r2SCAN+SOC run on LiLuOSe in P4/nmm finished: electronic band gap at the r2SCAN+SOC level = 2.96 eV
r2SCAN run on tetragonal Al8Hf2Ni in P4/mmm finished: interband ε2 averaged over 800–2500 nm = 42